Simulation summary

PBEsol run on SnMo2S4TeSe, sheet finished: density of states within about 0.2 eV of the Fermi energy = 0.240 states/eV per atom
PET-MAD-S 1.6 (machine-learned potential) run on ZnCdSSe (Pmm2, no. 25), 0.5 GPa finished: atomic volume = 24 Å3/atom
Stillinger-Weber (force field) run on Zn4SSe2Te (Pmm2, no. 25) finished: lowest zone-center optical phonon frequency (negative if imaginary) = 68.99 1/cm
LDA run on ordered Mg0.5Zn0.5Te (R3m, no. 160) finished: atomic volume = 29 Å3/atom
HSE06@PBE run on h-BN (P63/mmc), +0.75% shear strain between [11-20] and [1-100] finished: calculated band-gap energy = 4.8 eV; vs lab value: unstrained BN (hexagonal, P63/mmc): band gap 6.0 eV (direct)
PBE+D3(BJ) run on Zn2PCl (P3m1, no. 156), biaxially strained by -3.6% in the (0001) plane finished: ε⊥ (normal to the (0001) plane) = 1.935 %
MACE-MPA-0 (machine-learned potential) run on SrTaRu2Si2 (P4mm) finished: GH = 33.81 GPa, polycrystalline Young's modulus (Hill) = 87.65 GPa, stiffness matrix element C11 = 168.5 GPa, stiffness matrix element C12 = 65.29 GPa, stiffness matrix element C13 = 58.89 GPa, stiffness matrix element C33 = 58.65 GPa
mBJ run on HfZr2TiO8 (C222), -1% biaxial strain in the (001) plane finished: me* = 1.24 m₀
PBEsol run on WRu2Co (P4/mmm), on the lattice of TaRu2Co finished: density of states within about 0.2 eV of the Fermi energy = 0.852 states/eV per atom, ⟨vF⟩ = 4.030 10⁵ m/s, largest on-site spin moment = 0.000 μB, isotropically averaged Drude plasma energy = 5.768 eV, bare in-plane plasma frequency ωp,ab = 5.941 eV, unscreened plasma frequency along c = 5.407 eV
MACE-MPA-0 (machine-learned potential) run on SnAuAg (I4/mmm, no. 139), [110] axis strained uniaxially by -1.5% finished: atomic volume = 21 Å3/atom
r2SCAN run on In2GaN2As (Imm2) finished: lowest zone-center optical phonon frequency (negative if imaginary) = 92.67 1/cm
r2SCAN run on In3Ag2Au3Pd4 (P-3m1, no. 164) finished: density of states within about 0.4 eV of the Fermi energy = 0.321 states/eV per atom
r2SCAN run on GdB2C2 (P4/mbm, no. 127) finished: density of states within about 0.2 eV of the Fermi energy = 0.177 states/eV per atom, spin polarisation of the electronic states near the Fermi level = 3.22 %, largest on-site spin moment = 6.779 μB
SevenNet-0 (machine-learned potential) run on Ba3SrRu2O9 (P-3m1) finished: ΔHf = -2.0 eV per atom
LDA run on GeS, 2D sheet, isotropic in-plane strain of +2.4% finished: ionization potential = 5.5 eV
r2SCAN run on In3Ga2P2As3 (R3m), at 2 GPa finished: volumetric strain = -2.793 %
PBE+D3(BJ) run on Mo3ReS8 (P-6m2), -1% uniaxial strain along [11-20] finished: atomic volume = 17 Å3/atom
LDA run on ZrPbO3 (P4mm, no. 99) finished: lowest zone-center optical phonon frequency (negative if imaginary) = -59.30 1/cm, average high-frequency dielectric constant = 6.218, long-wavelength refractive index n∞ averaged over polarisation directions = 2.494, birefringence (ne − no) = -0.075; vs lab value: ZrPbO3 (Pbam): electronic permittivity 4.8, refractive index 2.16 (at 589 nm, least principal value)
r2SCAN run on ordered InP0.8As0.2 (I-4m2, no. 119) finished: calculated direct band gap = 0.649 eV
CHGNet 0.3.0 (machine-learned potential) run on WCrMg2O8 (Amm2, no. 38) finished: GH = 18.84 GPa, polycrystalline Young's modulus (Hill) = 49.67 GPa, Poisson's ratio (Hill) = 0.319, polycrystalline longitudinal elastic wave velocity vl = 4.089 km s⁻¹, shear sound speed (polycrystalline) = 2.110 km s⁻¹, Debye temperature from elastic constants = 295.4 K
r2SCAN run on Zr2TiN3 (P-3m1) finished: atomic volume = 11 Å3/atom
PBE+D3 run on orthorhombic MgGeN2 (Pna21), +3% biaxial strain in the (100) plane, other dimensions held finished: energy relative to the unstrained structure = 21.50 meV atom⁻¹, mean in-plane stress σ∥ (positive = tensile) = 8.899 GPa
PBE run on ordered PbGe0.5Si2.5 (Cmm2, no. 35), [001] axis strained uniaxially by -0.8% finished: lattice parameter along the a axis = 8.243 Å, b = 8.288 Å, lattice constant c = 5.929 Å, calculated density = 5.144 g/cm³, mean nearest-neighbor separation = 2.485 Å, shortest bond length from Ge to its first coordination sphere = 2.468 Å
PBEsol run on NiPtCoMn (Pmmm, no. 47) finished: magnetic moment per atom = 1.1 μB per atom